First-principles data

We ran ωB97M-V/SMD//B3LYP-D4 on the hydrolysis of the Si–N linkage of the SiF2-NH moiety in a ring-shaped silicon nitride model cluster, SiF2NH(SiH2NH)3, in water with H3O⁺ acting as the acid (extra explicit waters: 3, etchant: 1 M, mechanism: associative) (remark: this method missed its lab check) and found that its Gibbs free energy of the reactant complex relative to the separated reactants at 25 °C is 34.7 kJ mol⁻¹, its Gibbs energy of activation Δ‡G for TS1 measured from the isolated reactants (formation of the Si-O bond, 25 °C) is 52.9 kJ mol⁻¹, its Gibbs free energy of the first intermediate (adduct) relative to the separated reactants at 25 °C is 19.2 kJ mol⁻¹, its G_rel of intermediate 2 (adduct, 25 °C, reference: reactants at infinite separation) is 9.9 kJ mol⁻¹, its free energy of the third transition state (Si-N bond breaking) with respect to the isolated reactants at 25 °C is 25.1 kJ mol⁻¹ and its Gibbs free energy of the product complex relative to the separated reactants at 25 °C is -47.4 kJ mol⁻¹.
We ran ωB97M-V/C-PCM//B3LYP-D4 on the aqueous cleavage of the Zr-O bond of ZrF3-OZr(OH)3 (a cluster model of ZrO2) by acid hydrolysis with H3O⁺ (3 further explicit waters, etchant at 1 mol/L, hydrolysis) (remark: this method missed its lab check; includes the metal's uptake of water; the metal may hold too few waters; forms with a further bridge, which can be much lower, were left out) and found that its Gibbs free energy of the reactant complex relative to the separated reactants at 25 °C is -166.4 kJ mol⁻¹.
When the aqueous cleavage of the Si-N bond of Si(NHSiH3)F2-NHSiH3 (a cluster model of silicon nitride) by HF2⁻ with NH4⁺ (3 further explicit waters, etchant at 1 mol/L, its parts already together, associative path) is calculated with r2SCAN-D4/SMD//B3LYP-D4 (remark: this method missed its lab check), the Gibbs free energy of the reactant complex relative to the separated reactants at 25 °C is 20.9 kJ mol⁻¹, the Gibbs energy of activation Δ‡G for TS1 measured from the isolated reactants (formation of the Si-F bond, 25 °C) is 31.7 kJ mol⁻¹, the Gibbs free energy of the first intermediate (adduct) relative to the separated reactants at 25 °C is -2.8 kJ mol⁻¹, the free energy of the second transition state (2 hydrogen transfers) with respect to the isolated reactants at 25 °C is 7.2 kJ mol⁻¹, the G_rel of intermediate 2 (adduct, 25 °C, reference: reactants at infinite separation) is -8.5 kJ mol⁻¹ and the Gibbs free energy of TS3 (Si-F bond formation) relative to the separated reactants at 25 °C is 9.3 kJ mol⁻¹.
We ran LC-ωPBE-D3(BJ)/SMD//B3LYP-D4 on the cleavage of the Si–Si bond in the Si cluster model Si(SiH3)3-SiH3 by aqueous OH⁻ (extra explicit waters: 3, etchant: 1 M, mechanism: associative) (remark: this method missed its lab check) and found that its Gibbs free energy of the reactant complex relative to the separated reactants at 25 °C is 36.6 kJ mol⁻¹, its Gibbs energy of activation Δ‡G for TS1 measured from the isolated reactants (formation of the Si-O bond, 25 °C) is 62.2 kJ mol⁻¹, its Gibbs free energy of the first intermediate (adduct) relative to the separated reactants at 25 °C is 59.4 kJ mol⁻¹, its Gibbs energy of the 2nd intermediate with respect to the infinitely separated reactants at 25 °C (bond ruptured, new group attached to the centre) is 60.0 kJ mol⁻¹, its ΔG(separated reactants → H-transfer TS3) at 25 °C is 77.0 kJ mol⁻¹ and its Gibbs free energy of the product complex relative to the separated reactants at 25 °C is -37.8 kJ mol⁻¹.